| crystal | system | method | remark | ¹⁷O NMR quadrupolar coupling parameter C_Q [MHz] |
|---|---|---|---|---|
| amorphous InGaZnO4 of low density (5.53 g/cm³) | O atom (bonded to 1 Ga and 2 Zn; 1.70 Å from the defect) at an O vacancy holding two H (charge +2; as one H on metal and a hydroxyl; the missing O was bonded to 1 Ga and 2 Zn; nearest metals Ga at 2.1 Å, Zn at 2.2 Å, Zn at 2.5 Å, Zn at 3.3 Å and Ga at 3.9 Å) | HSE06 on r²SCAN geometries | such values missed their lab check; a learned potential made the glass | 3.85 |